Within r2SCAN+rVV10, C13H11ClN2O7 (P-1, No. 2) is found to have a density of states effective mass for electrons of 9.9 m_e, a CB effective density of states at 300 K of 7.8e+20 per cm³, an energy distance from the lowest conduction band to the next of 0.03 eV, a hole eff. mass of 39 m_e, a valence-band density-of-states effective mass of 16 m_e and an effective density of states in the valence band at 300 K of 1.7e+21 per cm³. Within r2SCAN meta-GGA, MnCo (R-3m, No. 166) is found to have an absolute value of the nuclear quadrupole coupling constant of cobalt of 23.6 MHz and a Co NQR frequency ν_NQR (highest line) of 5.06 MHz. Sc3P2 (Pnma, No. 62) was studied in r2SCAN meta-GGA, where its d ln μ/d ln V of the magnetic moment μ equals -1.21 and its K equals 99.3 GPa. Within r2SCAN+rVV10, C10H12N2O4S (P-1, No. 2) is found to have a stiffness coefficient c24 of -1.2 GPa, a stiffness coefficient c25 of -1.4 GPa, a stiffness coefficient c26 of 2.2 GPa, a stiffness coefficient c34 of -0.2 GPa, a stiffness coefficient c35 of -14.3 GPa and a stiffness coefficient c36 of 2.4 GPa. Within r2SCAN+rVV10, Na3Tm2ScTe6 (C2/m, No. 12) is found to have a distance between the nearest scandium and tellurium atoms of 2.96 angstrom, a distance between the nearest thulium and tellurium atoms of 3.03 angstrom and a distance between the nearest sodium and tellurium atoms of 3.17 angstrom. Within HSE06 hybrid DFT, LiBaHg2F8 (P-1) is found to have a largest magnitude of the magnetisation integrated over one Hg-centred atomic sphere of 0.16 Bohr magnetons and a largest magnitude of the magnetisation integrated over one F-centred atomic sphere of 0.14 Bohr magnetons. WFeRhIr (I-4m2, No. 119) was studied in r2SCAN meta-GGA, where its interband imaginary permittivity ε″ at 3 eV equals 29 and its interband imaginary permittivity ε″ at 5 eV equals 10. CoSeO3·H2O (P2_1/c, No. 14) was studied in HSE06 hybrid DFT, where its calculated Eg (direct) equals 4.71 eV. Within r2SCAN meta-GGA, NiRhS4 (P2_1/c, No. 14) is found to have a maximum spin moment within an atomic sphere of 1.07 Bohr magnetons, an average spin splitting in the highest 1 eV of occupied states of 0.106 eV, a splitting between spin-up and spin-down bands averaged over the bottom 1 eV of empty states of 0.057 eV, a highest degree of spin polarisation of an electric current of 23 % and an energy of the lowest competing magnetic order relative to the lowest altermagnetic order of 4.6 meV per magnetic atom. Within r2SCAN+U, Ba2FeRuO6 (Fm-3m) is found to have an occupation n_5p per Ba atom of 5.9, a centroid of the occupied Ba 5p PDOS (E_VBM = 0) of -10.62 eV, an occupation n_3d per Fe atom of 5.7, a centroid of the occupied Fe 3d PDOS (E_VBM = 0) of -6.12 eV, an occupation n_4d per Ru atom of 5.6 and a centroid of the occupied Ru 4d PDOS (E_VBM = 0) of -4.06 eV. Within HSE06 hybrid DFT, Na3Co2MnO6 (C2/m, No. 12) is found to have a largest magnitude of the magnetisation integrated over one Mn-centred atomic sphere of 3.36 Bohr magnetons. Within r2SCAN meta-GGA, SrScIn2 (P4/mmm, No. 123) is found to have a 3d-projected local density of states at the Fermi level per eV per scandium atom of 0.49, a 4d-projected local density of states at the Fermi level per eV per strontium atom of 0.32, a 5s-projected local density of states at the Fermi level per eV per indium atom of 0.038 and a 5p-projected local density of states at the Fermi level per eV per indium atom of 0.28. Within r2SCAN meta-GGA, YHfN2 (R-3m, No. 166) is found to have an interband imaginary permittivity ε″ at 3 eV of 0.71 and an interband imaginary permittivity ε″ at 5 eV of 4.3. Y2Pd4GeSi3 (P-4m2) was studied in r2SCAN meta-GGA, where its worst-axis resistivity scaling figure of merit ρ0 × λ equals 21.8 ×10⁻¹⁶ Ω m². CrV2(PO4)3 (C2/c, No. 15) was studied in r2SCAN+U, where its occupation n_3d per Cr atom equals 4.0, its centroid of the occupied Cr 3d PDOS (E_VBM = 0) equals -4.13 eV, its occupation n_3d per V atom equals 3.1, its centroid of the occupied V 3d PDOS (E_VBM = 0) equals -2.47 eV, its occupation n_3p per P atom equals 1.0 and its centroid of the occupied P 3p PDOS (E_VBM = 0) equals -6.97 eV. CaTiSn(PO4)3 (R3c, No. 161) was studied in r2SCAN+U, where its convex hull distance ΔE_hull equals 17 meV per atom, its ρ equals 3.40 g cm⁻³ and its ΔEf with SOC equals -2.727 eV atom⁻¹.